Computed values

MoCl5 adsorbed on a full inhibitor layer of trimethoxy(propyl)silane (bound by Si(nPr)(OMe)3 → SiC5H13O2* + CH2O* + ½ H2; 2.0 per nm²) on bare W(110) slab (in-plane cell area 1.48 nm²) was studied in r²SCAN+rVV10 (remark: the reference layer relaxed to a lower form), where its nearest-neighbor distance from the molecule's Mo to inhibitor Si equals 2.62 Å, its closest Cl···W contact, Cl of the molecule to W of the surface equals 2.38 Å, its closest Mo···W contact, Mo of the molecule to W of the surface equals 2.58 Å, its z-position of the precursor Mo relative to the top heavy atom of the undisturbed layer equals -4.0 Å and its q_Bader of the adsorbed molecule equals -1.88 e. Within ωB97X-D3(BJ), the transition state of the gas-phase reaction MoO2Br2 + SiH3OH → MoO2(OSiH3)Br + HBr (singlet path; second reactant: a molecular model of a lone silanol, in its smallest model; surface modeled: silica) is found to have a length of the forming H–Br bond of 1.60 Å and a Mayer bond index for the forming H-Br bond of 0.65. The reaction O-H* + Hf(MeCp)2Me2 → O-Hf(MeCp)2Me* + CH4 (Hf(MeCp)2Me2 = dimethylbis(methylcyclopentadienyl)hafnium) on hydroxylated monoclinic ZrO2(-111), with 4.5 bridging OH per nm² (1.33 nm² cell, gas at 10 Pa) was studied in transition-state theory on HSE06-D3(BJ)//r²SCAN+rVV10 (remark: r2SCAN+rVV10 missed its lab check on sticking probabilities; a lower path may exist), where its log10(r_net / s⁻¹) per site at 150 °C, competing reactions neglected equals 4.1, its log10(r_net / s⁻¹) per site at 250 °C, competing reactions neglected equals 4.1, its log10(r_net / s⁻¹) per site at 350 °C, competing reactions neglected equals 4.0 and its log10(r_net / s⁻¹) per site at 450 °C, competing reactions neglected equals 3.7. The N-vacancy pair (N_{O}–V_{Al}) in sapphire (Al2O3) (defect charge +4, C1 point symmetry) was studied in HSE06 at r²SCAN's lattice, where its shortest N–O bond length at the defect equals 1.187 Å. solid Al(C7H11N2)(Me)2 (C7H11N2 has SMILES CN(C)Cc1ccc[n-]1) (molecular crystal in the P21/c structure, primitive cell of 4 formula units) was studied in r²SCAN+rVV10//rev-vdW-DF2 (remark: the same calculation in rev-vdW-DF2 missed its lab check on differences between like compounds), where its sublimation energy excluding zero-point and thermal contributions equals 100.6 kJ mol⁻¹ and its ΔH_subl at 298 K (est., static energy less 2RT) equals 95.6 kJ mol⁻¹. The H-H pair (H_{i}–H_{i}) in baddeleyite-type HfO2 (charge +1, spin 1/2, about C1 symmetry, nucleus: Hf with 7 O at 2.05 to 2.26 Å, 5.64 Å from the atom with the most spin) was studied in PBEsol on HSE06 geometries (remark: this charge is never the stable one), where its Voronoi atomic spin population ρ equals 0.012 electrons. An O atom (bonded to 4 In at 2.11 to 2.19 Å) in amorphous In2O3 (defect-free, quenched sample 4) was studied in r²SCAN with semicore states (remark: such values missed their lab check; a learned potential made the glass), where its C_Q(¹⁷O) equals -1.17 MHz. Within r²SCAN, an O atom (neighbours Ga at 1.87 Å (which has 4 O), Zn at 2.01 Å (4 O), In at 2.09 Å (5 O); 2.37 Å from the defect) at an O vacancy (charge +2; the missing O was bonded to 2 In and 1 Zn; nearest metals Zn at 2.1 Å, In at 2.4 Å, In at 2.4 Å, Zn at 3.0 Å and In at 3.3 Å) in amorphous 5:1:6 indium-gallium-zinc oxide (remark: such values missed their lab check; a learned potential made the glass; includes a lasting rearrangement of the glass) is found to have a C_Q(¹⁷O) of 2.46 MHz and an asymmetry parameter η of the electric field gradient tensor of 0.68. EtOH adsorbed on β-Si3N4(0001) with 6.0 NH2 and 6.0 NH per nm² (non-dissociative adsorption, θ = 0.67 nm⁻²) was studied in r²SCAN+rVV10 (remark: not checked against measurements), where its adsorption energy (negative if bound) equals -0.57 eV. One Kr atom in hydrogenated amorphous silicon carbonitride (a-SiCN:H, 39 at.% H, Si36N22C28H54 cell) (lowest-energy interstitial site of one cell, centre 2.37 Å from the nearest pristine host atom, shortest contact with the host Kr···H 2.42 Å) was studied in rev-vdW-DF2 on r²SCAN+rVV10 geometries (remark: not checked against measurements; the glass is a bond-switching model), where its E_sol (vs. free gas, < 0 if bound) equals 0.04 eV. hydrogen transfer to the surface (C2H5* → C2H4* + H*) on θ-CuAl2(001) with Al termination and an initial O adatom density of 10.9 nm⁻² (slab cell with a surface area of 1.46 nm²) was studied in optB88-vdW//rev-vdW-DF2 (remark: the same calculation in rev-vdW-DF2 missed its lab check on clean surfaces' barriers; the layer has a lower arrangement that the search missed; the surface itself rearranges; may include a further rebuilding of the surface), where its ΔE_a,app (covered − clean), with gas-phase reference states equals -0.39 eV. The etch step (*O)2Si(CH3)2 + HF(g) + HF(g) → (*O)SiF(CH3)2 + *OH + HF(g) (HF breaking the Si-O back bond, with a second HF as the proton's relay) on non-crystalline SiO2 carrying 4.1 Si-CH3 moieties per nm² (site: Si, initial bonds: O 1.64 Å, O 1.65 Å, C 1.84 Å, C 1.85 Å, bond broken: 1.65 Å, cell area: 1.45 nm²) was studied in transition-state theory on HSE06-D3(BJ)//r²SCAN+rVV10 with a CCSD(T) cluster correction (remark: r2SCAN+rVV10 missed its lab check on barriers; may include the release of crowding strain; one patch of a glass that a learned potential made; one site of one small amorphous model), where its log10(k/s⁻¹) for barrier crossing from the adsorbed state at 25 °C equals -8.3, its log10(k/s⁻¹) for barrier crossing from the adsorbed state at 250 °C equals 0.1 and its log10(k/s⁻¹) for barrier crossing from the adsorbed state at 600 °C equals 4.5. Within r²SCAN, LiNbO3 (R3c) (LiNbO3-type structure, in shear on (01-12) along [0-111], other stresses relaxed) is found to have a relative change in shear-plane spacing at 1.4% shear strain of 0.0 %, a relative change in shear-plane spacing at 3.5% shear strain of 0.2 %, a relative change in shear-plane spacing at 7% shear strain of 0.6 %, a relative change in shear-plane spacing at 10.5% shear strain of 1.4 %, a relative change in shear-plane spacing at 14% shear strain of 2.9 % and a relative change in shear-plane spacing at 15.8% shear strain of 4.2 %. One Ne atom in sp²-bonded amorphous BN (lowest-energy interstitial site of one cell, centre 3.01 Å from the nearest pristine host atom, shortest contact with the host Ne···B 3.07 Å) was studied in r²SCAN+rVV10 (remark: not checked against measurements; the glass is a bond-switching model; bonds of the glass change; counted from a lower form of the glass), where its E_sol (vs. free gas, < 0 if bound) equals -0.19 eV and its zero-point energy correction to the solution energy equals 0.01 eV. Within PBE0-D3(BJ)/SMD//B3LYP-D4, Si-N cleavage by F⁻(aq) + NH4⁺(aq) in Si(OH)3-NH2 (SiN cluster model) (associative reaction path, 1 M etchant as a preformed complex, 3 added explicit waters) (remark: this method missed its lab check; ωB97M-V's Si-N barriers are far below those from measured etch rates) is found to have a free energy of activation ΔG_act (25 °C, max. rise from reactants or any prior minimum) of 42.4 kJ mol⁻¹ and a common logarithm of the transition-state theory (TST) rate per bond per second with 1 molar pre-associated etchant at 25 °C of 5.4. Within RPBE//rev-vdW-DF2, CH3C(O)CHCHCHCH adsorbed on the Rh (111) facet (remark: the same calculation in rev-vdW-DF2 missed its lab check) is found to have a formation energy (gas-phase references: CH4, H2O, H2) of 7.57 eV.